{"compound": "tetragonal Co4ZnGa3", "space_group": "P4/mmm", "method": "DFT (PBEsol)", "bulk modulus [GPa]": 197}
{"compound": "tetragonal MoCuAl2", "space_group": "P4/mmm", "method": "PET-OMat-S (machine-learned potential)", "bulk modulus [GPa]": 146}
{"compound": "trigonal PdPt2NiGe2", "space_group": "P3m1", "method": "DFT (PBEsol)", "bulk modulus [GPa]": 174}
{"compound": "tetragonal Mg2Pd4Pt2B", "space_group": "I4/mmm", "method": "PET-OMat-S (machine-learned potential)", "bulk modulus [GPa]": 152}
{"compound": "orthorhombic SrCo4RhP2", "space_group": "Immm", "method": "DFT (PBEsol)", "bulk modulus [GPa]": 155}
{"compound": "tetragonal Au8Sb", "space_group": "I4/mmm", "method": "DFT (PBEsol)", "bulk modulus [GPa]": 152}
{"compound": "monoclinic Ba2VSe3S", "space_group": "P21", "method": "PET-OMat-S (machine-learned potential)", "bulk modulus [GPa]": 26}
{"compound": "tetragonal ordered RbLiS0.5Te0.5", "space_group": "P4mm", "method": "PET-OMat-S (machine-learned potential)", "bulk modulus [GPa]": 21}
{"compound": "SrLaTeSe", "space_group": "R3m", "method": "DFT (PBEsol)", "bulk modulus [GPa]": 53}
{"compound": "monoclinic La2Fe2Al2C", "space_group": "C2/m", "method": "MACE-MPA-0 (machine-learned potential)", "remark": "doubtful: it relaxed to a cell whose proportions differ from the given one's by over 8%", "bulk modulus [GPa]": 69}
{"compound": "Fe2Ni7", "space_group": "P-31m", "method": "DFT (PBEsol)", "bulk modulus [GPa]": 221}
{"compound": "orthorhombic TaPd2Au", "space_group": "Fmmm", "method": "DFT (PBEsol)", "bulk modulus [GPa]": 232}
{"compound": "hexagonal FeCo4Pt", "space_group": "P6/mmm", "method": "EAM (force field)", "bulk modulus [GPa]": 209}
{"compound": "monoclinic ordered Bi2S0.5Te0.5Se2", "space_group": "Cm", "method": "GFN1-xTB (tight binding)", "bulk modulus [GPa]": 55}
{"compound": "MnFe4Ni2Ga", "space_group": "Amm2", "method": "PET-OMat-S (machine-learned potential)", "bulk modulus [GPa]": 179}
{"compound": "orthorhombic Ti2ZnGe3", "space_group": "Amm2", "method": "PET-OMat-S (machine-learned potential)", "bulk modulus [GPa]": 105}
{"compound": "monoclinic ordered Cd0.5Zn0.375Hg0.125Se0.5Te0.5", "space_group": "Cm", "method": "Stillinger-Weber (force field)", "bulk modulus [GPa]": 51}
{"compound": "ScGa2AlO6", "space_group": "C2/c", "method": "MACE-MPA-0 (machine-learned potential)", "bulk modulus [GPa]": 161}
{"compound": "rhombohedral Nb2WB6", "space_group": "R-3m", "method": "PET-OMAD-S (machine-learned potential)", "bulk modulus [GPa]": 264}
{"compound": "CdGa5Al5O16", "space_group": "Cm", "method": "MACE-MPA-0 (machine-learned potential)", "bulk modulus [GPa]": 171}
{"compound": "ZrAuCu", "space_group": "P-6m2", "method": "MACE-MPA-0 (machine-learned potential)", "bulk modulus [GPa]": 135}
{"compound": "cubic BaRa3F8", "space_group": "Pm-3m", "method": "HSE06 hybrid DFT", "bulk modulus [GPa]": 54}
{"compound": "Rb2ThPbS4", "space_group": "P2/m", "method": "DFT (PBEsol)", "bulk modulus [GPa]": 40}
{"compound": "Ti3Co2", "space_group": "P4/mmm", "method": "MEAM (force field)", "bulk modulus [GPa]": 154}